Simulation summary

RaMnTeO₆ [P312, #149] by HSE06 hybrid DFT -> theoretical largest eigenvalue gap in the neighborhood of the Fermi level 3.839 eV, theoretical gap between the highest occupied and lowest unoccupied levels 3.839 eV, largest single-site spin moment (m_max) 2.772 μ_B
Cd₂SnO₄ [Pbam, #55], vanadium dopant on a Sn site, 1 of 4 replaced by HSE06 hybrid DFT -> cell length a 5.544 Å, length of lattice vector b 9.892 Å, c-axis lattice parameter 3.172 Å, average of the 6 shortest interatomic distances from the doping site 1.971 Å, relative variation of the volume per atom -1.897 %
MgBe₂N₂ [P3̄m1, #164], neutral N vacancy, periodic cell with 45 atoms by HISS -> theoretical largest eigenvalue gap in the neighborhood of the Fermi level 3.049 eV, theoretical gap between the highest occupied and lowest unoccupied levels 1.353 eV, net spin magnetisation per cell 1 μ_B, largest single-site spin moment (m_max) 0.078 μ_B
Ga₄Al₂AsSb₅ [C2, #5], (1 0 0) face, 6.4 Å thick by HSE12s -> E_vac − E_VBM 5.21 eV
SrNi2In2 [C2/m], (110) surface, 11.4 Å film by HSE06 hybrid DFT -> mean density of states in a window of roughly ±0.2 eV centred on E_F 0.455 states/eV per atom
Ni₇PdCu₂Ag₂ [P1, #1] by EAM (force field) -> speed of sound (shear waves, polycrystal) 1.911 km s⁻¹, θ_D^el 274.8 K
Ba₂YbNbO₆ [Fm3̄m, #225], S dopant on an O site, 1 of 18 replaced by HSE06 hybrid DFT (remark: 4f levels left out) -> theoretical largest eigenvalue gap in the neighborhood of the Fermi level 3.650 eV, theoretical gap between the highest occupied and lowest unoccupied levels 3.650 eV
Cu₂CdSiS₂Te₂ [C2, #5], Cl dopant on a Te site, 1 of 8 replaced by r2SCAN meta-GGA -> cell length a 12.07 Å, length of lattice vector b 5.861 Å, c-axis lattice parameter 5.920 Å, average of the 4 shortest interatomic distances from the doping site 3.042 Å, relative variation of the volume per atom 0.919 %
MoIr3 [P63/mmc], Pd substituting for Ir, 1 in 18 by r2SCAN meta-GGA -> cell length a 5.505 Å, c-axis lattice parameter 4.393 Å, average of the 12 shortest interatomic distances from the doping site 2.746 Å, relative variation of the volume per atom 0.170 %
Na2Li2IrO4 [C2/m], (001) surface, 12.0 Å film by r2SCAN meta-GGA -> largest single-site spin moment (m_max) 0.537 μ_B
In3GaAs4 [P-4m2], neutral In-on-Ga antisite, 32-atom cell by DFT (PBEsol) -> theoretical gap between the highest occupied and lowest unoccupied levels 0.000 eV
Ba₂Ag₄Zn₃Ga [P4̄m2, #115], neutral Ag vacancy (site 2 of 3), 30-atom cell, chemical potentials of the pure elements by DFT (PBEsol) -> defect formation enthalpy ΔH_f 0.62 eV
Mn2Cr3WB8 [C2] by DFT (PBEsol) -> average bond length from Cr to its 7 closest atoms 2.185 Å, average bond length from W to its 7 closest atoms 2.227 Å
In₃PSb₂ [P3̄m1, #164], (112̄0) face, 8.0 Å thick by HSE06 hybrid DFT -> E_vac − E_F 4.59 eV
Fr₃HBrF [C2/m, #12] by r2SCAN+SOC (remark: doubtful: it includes the strain energy of another functional's geometry) -> formation energy -1.61 eV atom⁻¹
Hf₃P [Cmcm, #63], (0 1 0) face, 5.1 Å thick by r2SCAN meta-GGA -> mean density of states in a window of roughly ±0.2 eV centred on E_F 1.097 states/eV per atom
hexagonal close-packed Al, substitutional Ge dopant, 3.12% Ge doping by r2SCAN+D3(BJ)-ATM -> mean density of states in a window of roughly ±0.4 eV centred on E_F 0.380 states/eV per atom
Hf₂CSe MAX phase by rev-vdW-DF2 (remark: doubtful: it includes the strain energy of another functional's geometry) -> formation energy -1.29 eV atom⁻¹
VRu₂Zn [Fm3̄m, #225], (1 1 0) face, 8.4 Å thick by DFT (PBEsol) -> γ_surf 2.47 J/m^2
Mg2SnSiP4 [I-4], (100) surface, 11.6 Å film by r2SCAN+rVV10 -> CBM depth below vacuum 3.83 eV
1T-SnSSe, nanosheet, 1-layer slab by HSE06@PBE (remark: doubtful) -> CBM depth below vacuum 5.13 eV
Cs₂KHSe₂O₈ [C2/m, #12] by HSE06 hybrid DFT -> crystal density 3.660 g/cm^3, average distance from each atom to its closest neighbor 1.835 Å, cell length a 11.13 Å, length of lattice vector b 6.144 Å, c-axis lattice parameter 8.756 Å, β (conventional cell) 116.3 deg
Mg₆AgAl [I4/mmm, #139] by DFT (PBEsol) -> mean atomic volume 20.5 Å³/atom
ordered Hf₀.₂₅Zr₀.₇₅N [P4/mmm, #123], (1 1 0) face, 11.4 Å thick by mBEEF (remark: doubtful: it includes the strain energy of another functional's geometry) -> γ_surf 1.31 J/m^2